Calculated properties

Task: estimate the DFT-r2SCAN result for Y2Ag3 (I4/mmm, tetragonal).
Answer: lowest optical phonon at the zone centre (negative if imaginary) 77.74 cm⁻¹, resistivity from phonons at 300 K (in the basal plane) 23.94 μΩ cm, resistivity from phonons at 300 K (along c) 26.32 μΩ cm, electron-phonon coupling constant λ 0.392 and electrons' mean free path at 300 K 6.745 nm

Task: estimate the SevenNet-0 (machine-learned potential) result for ScGaCO (R-3m, rhombohedral).
Answer: lowest optical phonon at the zone centre (negative if imaginary) 80.28 cm⁻¹

Q: What does BLYP give for ZnCd3Al4As4O4 (P1) (remark: doubtful: it includes the strain energy of another functional's geometry)?
A: The energy of mixing from ZnAlAsO and CdAlAsO in the Pca21 structure is 0.561 meV/atom.

Task: estimate the MACE-MPA-0 (machine-learned potential) result for MnRu2Sn (P4/mmm).
Answer: highest zone-centre vibration of the computed cell 254.2 cm⁻¹

Q: What does DFT (LDA) give for ordered SrSe0.5Te0.5 (R3m, rhombohedral)?
A: The theoretical smallest direct gap is 2.156 eV.

Task: estimate the DFT-HSE06 result for ordered CdS0.6Se0.4 (I-4m2, tetragonal) (-2% [001] uniaxial strain).
Answer: lattice constant a 4.271 Å, lattice constant c 29.32 Å, density 5.068 g/cm³, mean distance to the nearest neighbour 2.582 Å, shortest distance from Cd to its first shell of neighbours 2.555 Å and longest distance from Cd to its first shell of neighbours 2.643 Å

Task: estimate the r2SCAN+D3(BJ) result for ordered SnS0.5Se0.5Te (P3m1, trigonal) ((0001) plane strained biaxially by -1%).
Answer: density of states within about 0.2 eV of the Fermi level 0.202 states/eV per atom, energy relative to the unstrained cell 2.012 meV/atom and mean in-plane stress, positive in tension -1.066 GPa

Q: What does DFT-PBEsol give for Sn2HfSiO8 (C2/m, monoclinic)?
A: The volume is 11.0 Å³/atom.

Task: estimate the AM05 result for Hf4Fe (I4/m, tetragonal) (P = 6 GPa).
Answer: magnetic moment 0.03 μB/atom

Q: What does SCAN+rVV10 give for RbY2TlS4 (P-6m2, hexagonal)?
A: The hole mass (harmonic mean over directions) is 0.954 m_e.

Task: estimate the vdW-DF2 result for Ru2RhNiAl4 (Pmm2, orthorhombic) (-1% [100] uniaxial strain).
Answer: volume 13.8 Å³/atom

Q: What does GFN1-xTB (tight binding) give for ordered InP0.75As0.25 (P3m1, trigonal) (+1.6% [0001] uniaxial strain) (remark: without LO-TO splitting)?
A: The highest zone-center phonon is 339 cm-1.